At the PBEsol level, PdNi2Ir3Sc6 (No. 65) shows a DOS near EF (about ±0.4 eV) of 0.550 states/eV per atom, a GH of 56.42 GPa, a polycrystalline Young's modulus (Hill) of 150.2 GPa, a highest Gamma-point phonon wavenumber of the calculated cell of 325.0 1/cm, an alloy formation enthalpy from the P4/mmm parent compounds Sc2IrPd and Sc2IrNi of 6.664 meV/atom and a Hill-averaged Poisson ratio of 0.331.

At the HSE06 level, GaRh3CaGe (No. 187) shows a DOS near EF (about ±0.4 eV) of 0.332 states/eV per atom.

According to r²SCAN, AgBa2NaBr6 (No. 146) (at 0.5 GPa) has a lattice constant a of 7.774 angstrom, a cell length c of 19.36 angstrom, a crystallographic density Dx of 4.351 g/cm^3, a mean distance to the closest neighbouring atom of 2.915 angstrom, a min. Ag–1NN distance of 2.829 angstrom and a largest Ag–ligand distance in the first coordination shell of 2.921 angstrom.

At the PBEsol level, NbFr2SeI3Cl2 (No. 8) shows a formation energy per atom of -1.29 eV atom⁻¹.

At the GAM level, Zn4Hg3Se7 (No. 146) shows a formation energy per atom of -0.33 eV atom⁻¹.

At the rev-vdW-DF2 level, ZnNaSH (No. 166) shows a computed bandgap of 2.57 eV.

At the HISS level, PdMnHf2 (No. 225) shows a computed bandgap of 0.00 eV.

According to LDA, ScCu2Al3 (P6/mmm) has a mean atomic volume of 15.0 Å^3/atom.